Computed values

crystal  case  functional  mean number of bonds to the surface [per molecule]  mean bond length from the molecule's O to the surface's Ir [Å]
bare Ir(111)  ordered monolayer of the carboxylic acid C13H10O2 (R-COOH → RCOO* + ½ H2, R = biphenyl-4-yl), 4.49 molecules per nm², 2 per cell  rev-vdW-DF2  2  2.11